Simulation summary

HSE06 hybrid DFT run on cubic BN, zinc at an interstitial site (Zn(i)), in the q = +2 charge state (remark: from a small supercell, whose images affect the defect strongly) finished: separation between the zinc atom and each of its 2 nearest nitrogen atoms = 1.74 Å, Zn–N bond-stretching stiffness for each of the 2 N atoms closest to Zn = 28.5 eV/Å², 3rd to 4th shortest Zn–N interatomic distance = 1.91 Å, Zn–N stretching force constant for the 3rd to 4th nearest N atoms = 11.6 eV/Å², nearest-neighbor Zn–B distance = 2.01 Å, k_stretch(Zn–B) for the nearest B = 10.4 eV/Å²